Task: estimate the B3LYP-D4/C-PCM with 12 explicit outer waters result for the aqueous [Ta(C<sub>3</sub>H<sub>4</sub>O<sub>3</sub>)(OH)<sub>3</sub>(H<sub>2</sub>O)] complex (octahedral, singlet, ligand bound by 1 alcohol O and 1 carboxyl O; ligand, in any protonation state: L-lactate).
Answer: mean bond length from Ta to the ligand's alcohol O 1.978 Å, mean Ta–O_carboxyl distance 2.125 angstrom, ⟨r(Ta–O<sub>OH</sub>)⟩ 1.925 angstrom, mean tantalum–oxygen distance for inner-sphere water ligands 2.255 angstrom, total number of HBs donated to the outer solvating waters 5 and H-bond count with outer waters (solute as acceptor) 6